Simulation summary

[HSE06+BSE] Al4CaSrO8 (No. 216): 589 nm refractive index with excitonic contributions included = 1.825
[HSE06+BSE] Sr2LiNa3O4 (No. 8): 589 nm refractive index with excitonic contributions included = 1.952